Calculated properties

BLYP run on monoclinic Ti₅MoN₆ (space group C2/m), (100) facet, 8.9 Å film finished: E_vac − E_F = 2.77 eV
DFT (LDA) run on orthorhombic Pb₃ZrTi₂O₉ (space group Cmm2), neutral O vacancy (next to 1 Ti), 30-atom cell, from the pure elements (remark: doubtful: it includes the strain energy of another functional's geometry) finished: formation enthalpy = 5.55 eV